Task: estimate the DFT (r2SCAN) result for BeAg2I2Br2 (Fmm2).
Answer: average Br nearest-neighbor distance 2.181 Å